Computed values

Compound & Case & Theory & Remark & Shortest distance from Ta to N [Å] & Mean change in the bond vectors far from the dopants [Å] \\
\hline
T-phase (P42/nmc) ZrO$_{2}$ (101) film with 6 layers of metal ions and vacuum on both sides & Ta/N codoped, 1 Ta for Zr and 1 N for O per 45 Å² cell, cation layer 2, clean, hkl relative to a 3.6 Å × 3.6 Å × 5.2 Å cell & r2SCAN+rVV10 & not checked against measurements & 2.01 & 0.03 \\